{"compound": "triclinic ZnIBr2", "space_group": "P1", "method": "r2SCAN+SOC", "spin splitting of the valence band [meV]": 5, "valence-band spin-splitting strength αv [eV Å]": 0.09, "spin-orbit-induced spin splitting in the conduction band [meV]": 0.00, "spin-splitting parameter α of the conduction band [eV Å]": 0.05}